Simulation summary

AlH2* on Al3Ta(110) (Al-terminated) with 17.9 Ta per nm² pre-adsorbed, cell cross-section 1.4 nm^2; rev-vdW-DF2 (remark: an adsorbed state may be short-lived); d(Al_ads–Ta_surf), shortest 2.78 Å; d(H_ads–Ta_surf), shortest 1.95 Å; longest intra-adsorbate Al-H bond length 1.78 Å